Calculated properties

| Formula | Method | Remark | Result |
|---|---|---|---|
| Zr on nitride planes Al·Al·Al·Al·Al·Al·Al·Al·Al·Ga·Ga·Ga on GaN at −2.4% strain, In in channel plane 3 | LDA | planes in order from the GaN | smallest buckling amplitude among the nitride planes 0.58 Å; electron gas depth 5.61 Å |
| +0%-strained GaN heterostructure with nitride monolayers ordered Al–Ga–Al–Al–Al–Al, a top layer of TiN and indium in plane 2 of the channel | LDA | planes in order from the GaN | smallest buckling amplitude among the nitride planes 0.56 Å |